Computed values

Calculations on SrAg$_3$Zn$_2$ (space group Cmcm) with r2SCAN yield a reflectivity at 450 nm of 69 %, a reflectivity at 550 nm of 72 %, a reflectivity at 633 nm of 74 % and a reflectivity at 650 nm of 74 %.